La6BiSb3Te2 (space group P-1); r2SCAN meta-GGA; D(E) averaged from about 0.4 eV below to about 0.4 eV above EF: 0.378 states/eV per atom
ordered Ba1.5Sr2.5CaZn (space group Imm2); HISS; D(E) averaged from about 0.4 eV below to about 0.4 eV above EF: 0.954 states/eV per atom; mixing energy relative to Ba4CaZn and Sr4CaZn in the P4/mmm structure: -5.664 meV atom⁻¹